Computed values

1. bare Si0.5Ge0.5(100) slab whose surface dimers are buckled with p(2×2) periodicity, reaction Si3H8 → SiH(SiH3)2* + H*, 1.22 nm² of surface per supercell: r²SCAN+rVV10 (remark: one random arrangement of the alloy) d(Si–Ge) of the new bond in the product 2.39 Å, d(H–Si) of the new bond in the product 1.49 Å